{"formula": "BaLaPt", "sg": "P-3m1", "xc": "r²SCAN+rVV10", "Bader partial charge averaged over Ba sites [e]": 0.89, "Bader partial charge averaged over La sites [e]": 1.25, "Bader partial charge averaged over Pt sites [e]": -2.14}
{"formula": "YAu2Zn3", "sg": "P6/mmm", "xc": "r2SCAN", "n(Y 4d) per atom summed over filled states": 2.5, "mean energy of the filled yttrium 4d states measured from the Fermi level [eV]": -2.49, "n(Au 5d) per atom summed over filled states": 9.7, "mean energy of the filled gold 5d states measured from the Fermi level [eV]": -5.27, "n(Zn 3d) per atom summed over filled states": 10, "mean energy of the filled zinc 3d states measured from the Fermi level [eV]": -7.64}
{"formula": "Pu(OH)2Cl", "sg": "P21/m", "xc": "r2SCAN", "V/N [Å³ per atom]": 13}
{"formula": "SrAgScSe2S", "sg": "Cmcm", "xc": "r2SCAN", "Bader partial charge averaged over Ag sites [e]": 0.19, "Bader partial charge averaged over Sr sites [e]": 1.54, "Bader partial charge averaged over Sc sites [e]": 1.83, "Bader partial charge averaged over Se sites [e]": -1.18, "Bader partial charge averaged over S sites [e]": -1.20}
{"formula": "Ac2PuN4", "sg": "I4/mmm", "xc": "HSE06", "calculated bandgap [eV]": 0.7}
{"formula": "Rh5Zn2GeB2", "sg": "P4/mbm", "xc": "r2SCAN", "maximum ρλ over the transport axes [×10⁻¹⁶ Ω m²]": 36.1}
{"formula": "MnInF6", "sg": "P-1", "xc": "r²SCAN+U", "mean Bader basin volume V_Bader of Mn [Å^3]": 7.5, "mean Bader basin volume V_Bader of In [Å^3]": 11.2, "mean Bader basin volume V_Bader of F [Å^3]": 14.8}
{"formula": "Sc4Ir2Cu3", "sg": "P-3m1", "xc": "r2SCAN", "absorption cross section per unit volume of a small sphere in water from 400 to 700 nm [μm²/μm³]": 18, "absorption cross section per unit volume of a small sphere in water from 700 to 1350 nm [μm²/μm³]": 5.4}
{"formula": "CsAuBr2", "sg": "R-3m", "xc": "r²SCAN+rVV10", "m_h* (ab plane) [m0]": 5.7, "c-axis hole effective mass [m0]": 1.1}
{"formula": "LiLaTh2N4", "sg": "Cmcm", "xc": "r2SCAN", "n(Th 5f) per atom summed over filled states": 0.7, "mean energy of the filled thorium 5f states measured from the valence band edge [eV]": -1.44, "n(N 2p) per atom summed over filled states": 4.0, "mean energy of the filled nitrogen 2p states measured from the valence band edge [eV]": -1.73}
{"formula": "Pd8GaTe2", "sg": "C2/m", "xc": "r2SCAN", "mean Bader basin volume V_Bader of Pd [Å^3]": 16.7, "mean Bader basin volume V_Bader of Ga [Å^3]": 11.7, "mean Bader basin volume V_Bader of Te [Å^3]": 19.0}
{"formula": "BaTe5", "sg": "Cmmm", "xc": "r²SCAN+rVV10", "unscreened free-electron (Drude) plasma energy [eV]": 3.77, "minimum unscreened plasma energy over polarizations [eV]": 2.44, "lowest plasmon energy [eV]": 13.04, "plasmonic figure of merit −ε′/ε″ at 633 nm": 0.76, "fraction of incident sunlight absorbed by an opaque specimen [%]": 38, "luminous transmittance of a 10 nm thick film [%]": 24}
{"formula": "TiRh3Zn2", "sg": "P4/mmm", "xc": "r2SCAN", "V/N [Å³ per atom]": 14}
{"formula": "RbBe2VF8", "sg": "R-3", "xc": "r²SCAN+U", "m_h* (ab plane) [m0]": 30}
{"formula": "LaNiRhSnAs", "sg": "P4/nmm", "case": "119Sn Mössbauer spectrum", "xc": "r2SCAN", "isomeric shift of Sn referred to CaSnO3 or SnO2 [mm/s]": 1.70, "ΔE_Q(Sn) [mm/s]": 0.19, "V_zz(Sn) [×10²¹ V/m²]": -2.30, "Sn-site field-gradient asymmetry parameter": 0.00}
{"formula": "NaPu2F7", "sg": "R-3m", "xc": "r²SCAN+U", "energy above the hull (EAH) [meV/atom]": 64, "density [g cm⁻³]": 6.75}
{"formula": "Ti2GeO6", "sg": "P42/mnm", "xc": "r2SCAN", "mean Bader basin volume V_Bader of Ti [Å^3]": 6.8, "mean Bader basin volume V_Bader of Ge [Å^3]": 6.0, "mean Bader basin volume V_Bader of O [Å^3]": 11.8}
{"formula": "ordered ZrAs0.25P0.75", "sg": "R-3m", "xc": "r2SCAN", "width of the hyperbolic region [eV]": 0.00, "mean imaginary part of the interband dielectric function from 800 to 2500 nm": 30}
{"formula": "Fe2PtGe", "sg": "P4/mmm", "xc": "r2SCAN", "unscreened free-electron (Drude) plasma energy [eV]": 5.79, "minimum unscreened plasma energy over polarizations [eV]": 4.72, "lowest plasmon energy [eV]": 17.96, "plasmonic figure of merit −ε′/ε″ at 633 nm": 0.19, "fraction of incident sunlight absorbed by an opaque specimen [%]": 40, "luminous transmittance of a 10 nm thick film [%]": 31}
{"formula": "NiP2O6", "sg": "C2/c", "xc": "r²SCAN+U", "pressure derivative of the band gap [meV/GPa]": 35.1, "calculated slope of E_g versus the natural logarithm of volume [eV]": -3.47, "calculated hydrostatic deformation potential of the lowest direct gap (dE/d ln V) [eV]": -3.47, "relative change in magnetic moment per unit volumetric strain, (dM/M)/(dV/V)": -0.01, "bulk modulus B [GPa]": 98.8}
{"formula": "ordered Hf0.5Zr0.5Rh", "sg": "Amm2", "xc": "r2SCAN", "mean imaginary part of the interband dielectric function from 800 to 2500 nm": 32}
{"formula": "LaCu6Au6", "sg": "Immm", "xc": "r2SCAN", "plasma frequency ω_p [eV]": 4.72, "rms electron group velocity at E_F [×10⁵ m/s]": 6.79, "ρ_0 × λ [×10⁻¹⁶ Ω m²]": 15.8, "lowest plasma frequency ω_p [eV]": 3.94, "Drude plasma energy (maximum over directions) [eV]": 5.26, "resistivity–mean free path product along the best axis [×10⁻¹⁶ Ω m²]": 13.7}
{"formula": "Ba6Rh5O16", "sg": "Cmce", "xc": "r2SCAN", "net spin moment [μB per atom]": 0.1}
{"formula": "Hf2ZrRh", "sg": "P4/mmm", "xc": "r2SCAN", "interband ε_2 at 0.5 eV": 78, "interband ε_2 at 0.75 eV": 56, "interband ε_2 at 1 eV": 40, "interband ε_2 at 1.25 eV": 28, "interband ε_2 at 1.5 eV": 28, "interband ε_2 at 2 eV": 23}